Calculated properties

According to DFT-r2SCAN, CaCu3Zn2 (space group Cccm) has a calculated E_gap of 0.00 eV.